Computed values

Task: estimate the HSE06 ΔSCF on r2SCAN geometries result for Au on In's site in bixbyite In2O3 (Ia-3) (charge +2, on the In site with 6 O at 2.18 Å, atom: In with 6 O at 2.11 to 2.29 Å, 3.4 Å from the defect) (remark: such values missed their lab check, which had only other elements).
Answer: In 3d binding energy shift with respect to the corresponding site in the pristine bulk 0.77 eV and In 3d core-level shift with respect to the site-averaged pristine bulk value 0.79 eV

Task: estimate the HSE06 ΔSCF on r2SCAN geometries result for an In atom (with a share of the trapped electrons; neighbours O at 2.10, 2.14 and 2.15 Å; nearest metal In at 2.87 Å; 3.4 Å from the defect) at interstitial H (charge -1; as a hydroxyl; nearest metals Ga at 2.4 Å, Ga at 2.4 Å, Zn at 2.6 Å, Zn at 3.1 Å and Zn at 3.1 Å) in non-crystalline InGaZnO4 (remark: not checked against measurements; a learned potential made the glass; metals trap two of the electrons, and in HSE06 such forms are almost never as stable as charge +1; includes a lasting rearrangement of the glass; without the cell's charged background, about 0.2 eV higher per unit of positive charge).
Answer: In 3d core-level shift (CLS) from the mean In binding energy in the pristine film -0.45 eV